Simulation summary

Ti2CSi (Pmn21, #31)
functional: DFT (PBEsol)
near-Fermi-level density of states (DOS, window half-width ≈ 0.2 eV): 0.387 states/eV per atom